DFT results

Task: estimate the G0W0 from r2SCAN result for Ti₃Cu₃O (Fd3̄m) (start: r²SCAN).
Answer: lifetime of electrons at 2 eV by G0W0 3.0 fs, inelastic mean free path of electrons at 2 eV by G0W0 0.3 nm, lifetime of holes at 2 eV by G0W0 5.8 fs, inelastic mean free path of holes at 2 eV by G0W0 0.5 nm and inelastic mean free path of electrons at 5 eV by G0W0 0.3 nm

Q: What does G0W0 from r2SCAN give for WRe₃C₂ (P3m1)?
A: The lifetime of electrons at 2 eV by G0W0 is 15.9 fs, the inelastic mean free path of electrons at 2 eV by G0W0 is 7.2 nm, the inelastic mean free path of electrons at 5 eV by G0W0 is 0.9 nm, the lifetime of holes at 2 eV by G0W0 is 10.0 fs and the inelastic mean free path of holes at 2 eV by G0W0 is 2.8 nm.

Task: estimate the G0W0 from r2SCAN result for SiB₂ (P6/mmm).
Answer: lifetime of electrons at 2 eV by G0W0 22.3 fs, inelastic mean free path of electrons at 2 eV by G0W0 25.0 nm, inelastic mean free path of electrons at 5 eV by G0W0 4.5 nm, lifetime of holes at 2 eV by G0W0 18.3 fs and inelastic mean free path of holes at 2 eV by G0W0 27.0 nm

Q: What does G0W0 from r2SCAN give for In₃Se₄ (C2/m) (start: r²SCAN)?
A: The lifetime of electrons at 2 eV by G0W0 is 4.8 fs, the inelastic mean free path of electrons at 2 eV by G0W0 is 2.4 nm, the lifetime of holes at 2 eV by G0W0 is 13.3 fs, the inelastic mean free path of holes at 2 eV by G0W0 is 5.2 nm and the inelastic mean free path of electrons at 5 eV by G0W0 is 1.5 nm.

Task: estimate the G0W0 from r2SCAN result for Cu₃Ga₃Al (P3̄m1) (start: r²SCAN).
Answer: lifetime of electrons at 2 eV by G0W0 15.9 fs, inelastic mean free path of electrons at 2 eV by G0W0 13.3 nm, lifetime of holes at 2 eV by G0W0 13.5 fs, inelastic mean free path of holes at 2 eV by G0W0 7.5 nm and inelastic mean free path of electrons at 5 eV by G0W0 3.2 nm

Q: What does G0W0 from r2SCAN give for YRhSi₂ (Cmcm) (start: r²SCAN)?
A: The lifetime of electrons at 2 eV by G0W0 is 9.9 fs, the inelastic mean free path of electrons at 2 eV by G0W0 is 5.0 nm, the lifetime of holes at 2 eV by G0W0 is 6.8 fs, the inelastic mean free path of holes at 2 eV by G0W0 is 2.4 nm and the inelastic mean free path of electrons at 5 eV by G0W0 is 1.0 nm.

Task: estimate the G0W0 from r2SCAN result for NbW3 (Immm).
Answer: lifetime of electrons at 2 eV by G0W0 18.6 fs, inelastic mean free path of electrons at 2 eV by G0W0 13.9 nm, inelastic mean free path of electrons at 5 eV by G0W0 1.8 nm, lifetime of holes at 2 eV by G0W0 11.9 fs and inelastic mean free path of holes at 2 eV by G0W0 5.4 nm

Q: What does G0W0 from r2SCAN give for Li2Ti3Sb3 (P63/mcm) (start: r²SCAN)?
A: The lifetime of electrons at 2 eV by G0W0 is 2.9 fs, the inelastic mean free path of electrons at 2 eV by G0W0 is 0.3 nm, the lifetime of holes at 2 eV by G0W0 is 5.1 fs, the inelastic mean free path of holes at 2 eV by G0W0 is 1.0 nm and the inelastic mean free path of electrons at 5 eV by G0W0 is 0.4 nm.

Q: What does G0W0 from r2SCAN give for AgGa₃ (Pm3̄m)?
A: The lifetime of electrons at 2 eV by G0W0 is 13.1 fs, the inelastic mean free path of electrons at 2 eV by G0W0 is 17.5 nm, the inelastic mean free path of electrons at 5 eV by G0W0 is 4.1 nm, the lifetime of holes at 2 eV by G0W0 is 11.8 fs and the inelastic mean free path of holes at 2 eV by G0W0 is 13.9 nm.

Q: What does G0W0 from r2SCAN give for CdIn (R3̄m)?
A: The lifetime of electrons at 2 eV by G0W0 is 12.7 fs, the inelastic mean free path of electrons at 2 eV by G0W0 is 19.9 nm, the inelastic mean free path of electrons at 5 eV by G0W0 is 4.3 nm, the lifetime of holes at 2 eV by G0W0 is 13.2 fs and the inelastic mean free path of holes at 2 eV by G0W0 is 17.8 nm.

Task: estimate the G0W0 from r2SCAN result for ScHf₃N₄ (Pm3̄m).
Answer: lifetime of electrons at 2 eV by G0W0 6.9 fs, inelastic mean free path of electrons at 2 eV by G0W0 6.0 nm, inelastic mean free path of electrons at 5 eV by G0W0 1.1 nm, lifetime of holes at 2 eV by G0W0 6.9 fs and inelastic mean free path of holes at 2 eV by G0W0 6.6 nm

Task: estimate the G0W0 from r2SCAN result for Hf₂CO (P4/mmm).
Answer: lifetime of electrons at 2 eV by G0W0 6.6 fs, inelastic mean free path of electrons at 2 eV by G0W0 4.6 nm, inelastic mean free path of electrons at 5 eV by G0W0 0.8 nm, lifetime of holes at 2 eV by G0W0 7.2 fs and inelastic mean free path of holes at 2 eV by G0W0 5.1 nm